Compound & Space group & Method & Remark & ΔE_f [eV atom⁻¹] \\
\hline
CaCu3Si2 & P6/mmm & r2SCAN+rVV10 & doubtful: it includes the strain energy of another functional's geometry & -0.22 \\